DFT results

The reaction CH2CH(CH3)2* → H* + CH2C(CH3)2(g) (β-hydride elimination; the group's β H atom goes to a surface Ge atom that is two bonds from its site) at the two atoms of one dimer (Ge-CH2CH(CH3)2 and Ge-H) on otherwise clean Ge(001)-(2×1) surface (A = 2.56 nm² per surface cell) was studied in r²SCAN+rVV10, where its d(H–Ge) at the TS (bond formed) equals 1.61 Å, its transition-state interatomic distance of the C–H bond broken in the reaction equals 1.93 Å, its TS bond length of the shorter of the two Ge–C bonds that are cleaved equals 2.16 Å, its TS bond length of the longer of the two Ge–C bonds that are cleaved equals 3.14 Å and its minimum possible magnitude of the imaginary frequency at the saddle point equals 450 cm-1.